Calculations on the bond-breaking step O₃* → O₂* + oxygen adatom on iridium (111) with a preadsorbed PF₃ density of 2.9 nm⁻² (periodic surface cell of 1.03 square nanometres) with RPBE//rev-vdW-DF2 (remark: a stray imaginary mode, so a lower structure may lie near; an adsorbed state may be short-lived; it may split as it lands; no saddle, as the path falls straight to the products; the top lies below the separated reactants or products) yield a proposed-path barrier height above the adsorbed initial state of -0.01 eV. Calculations on the reaction O2* → 2 O* on Ru(10-15) precovered with 2.2 tmm per nm² (1.35 nm² cell, tmm: trimethylenemethane) with rev-vdW-DF2 (remark: this method missed its lab check on clean surfaces' barriers; the layer rearranges into a lower form than its reference; an adsorbed state may be short-lived; it may split as it lands; counts from the reactant's rearranged layer; the search may have missed a lower arrangement of the layer; no saddle was found on the path) yield a proposed-path barrier height above the adsorbed initial state of 0.00 eV. Calculations on the reaction Al(CH3CH(CH2)CH3)2(Cp)* → Al(CH3CH(CH2)CH3)2* + (Cp)* on Al-terminated RuAl(100) with rev-vdW-DF2 (remark: this method missed its lab check; an adsorbate's ring lies on the surface, and has nearly left its metal; no saddle, and the path may rise further) yield a proposed-path barrier height above the adsorbed initial state of 0.11 eV. Calculations on the reaction Ta(CH3O)5(NH2)* → Ta(CH3O)4(NH2)* + CH3O* on N-terminated ε-TaN(10-11) with optB88-vdW//rev-vdW-DF2 (remark: the same calculation in rev-vdW-DF2 missed its lab check; an earlier saddle may be higher; no saddle was found on the path) yield a proposed-path barrier height above the adsorbed initial state of 0.05 eV. With optB88-vdW//rev-vdW-DF2, we obtain for the reaction Al(C2H5)3* → Al(C2H5)2* + C2H5* on Al-terminated γ-TiAl(110) precovered with 17.5 Al per nm² (1.37 nm² cell) (remark: the same calculation in rev-vdW-DF2 missed its lab check on clean surfaces' barriers; no saddle was found on the path) a proposed-path barrier height above the adsorbed initial state of 0.08 eV, an apparent activation energy along the proposed path, relative to the reactant in the gas phase of -1.09 eV and an adsorbate-induced change in the proposed pathway's maximum energy with respect to the clean surface (gas reference) of 0.02 eV. Calculations on bond scission in Al(CH₃)₃* to give Al(CH₃)₂* and CH₃* on Al-terminated Al₃Ta(110) with a pre-existing Ta adlayer of 17.9 atoms per nm² (periodic surface cell of 1.4 square nanometres) with optB88-vdW//rev-vdW-DF2 (remark: the same calculation in rev-vdW-DF2 missed its lab check on clean surfaces' barriers; an adsorbed state may be short-lived; it may split as it lands; no saddle, as the path falls straight to the products) yield a proposed-path barrier height above the adsorbed initial state of 0.26 eV. Calculations on the reaction Rh(Me-amd)(CO)2* → Rh(CO)2* + Me-amd* on Rh(111) precovered with 11.4 Al per nm² (1.57 nm² cell, Me-amd: N,N'-dimethylacetamidinate) with RPBE//rev-vdW-DF2 (remark: the surface itself rearranges; the layer rearranges into a higher form than its reference, and a lower one may exist; an adsorbed state may be short-lived; it may split as it lands; the layer has a lower arrangement that the search missed; the search may have missed a lower arrangement of the layer; no saddle, as the path falls straight to the products; the top lies below the separated reactants or products) yield a proposed-path barrier height above the adsorbed initial state of -0.38 eV. With RPBE//rev-vdW-DF2, we obtain for the reaction MoO2(acac)2* → MoO2(acac)* + acac* on Mo(110) precovered with 3.4 C2H5 per nm² (1.75 nm² cell, acac: acetylacetonate) (remark: the barrier may be far too high, as the path may not begin at the reactant's lowest pose; the barrier may be far too high, as the top wasn't joined to the reactant; no saddle, as the path falls straight to the products) a proposed-path barrier height above the adsorbed initial state of 0.53 eV and an apparent activation energy along the proposed path, relative to the reactant in the gas phase of -0.37 eV. With r²SCAN+rVV10//rev-vdW-DF2, we obtain for the reaction SiH₃CH₃* → CH₃* + SiH₃* on the Co/Si termination of CoSi(100) precovered by acac at 2.6 per nm² (1.56 nm² cell, acac: acetylacetonate) (remark: the same calculation in rev-vdW-DF2 missed its lab check on clean surfaces' barriers; no saddle, and the path may rise further; the slab's lower magnetic state isn't used) a proposed-path barrier height above the adsorbed initial state of 0.97 eV, a proposed-path peak energy vs. separately adsorbed products of 0.42 eV and an apparent activation energy along the proposed path, relative to the reactant in the gas phase of 0.61 eV. With rev-vdW-DF2, we obtain for MoN(PF₃)_ads → MoN_ads + PF₃_ads on Mo₂N(001) (β phase, Mo/N surface termination) (remark: this method missed its lab check; a ligand is bound by another atom than usual; no saddle was found on the path) a proposed-path barrier height above the adsorbed initial state of 0.43 eV.